DFT results

The point defect Sb_P in InBaP [Pnma] (1 of 8 replaced) was studied in DFT (r2SCAN), where its DOS near E_F (about ±0.4 eV) equals 0.172 states/eV per atom. Within rev-vdW-DF2, ScNi2Ag [P4/mmm] is found to have a DOS near E_F (about ±0.4 eV) of 0.451 states/eV per atom.